Computed values

Crystal & Theory & Remark & D(0 K) [eV] \\
\hline
gas-phase dissociation [(ZnF2)2]⁺ (rearranged) → ZnF2⁺ + ZnF2 & ωB97M-V//ωB97X-D3(BJ) & not checked against measurements & 2.27 \\
gas-phase dissociation BCl(OH)⁻ (in loosely held pieces) → BCl + OH⁻ & ωB97M-V//ωB97X-D3(BJ) & not checked against measurements & 4.90 \\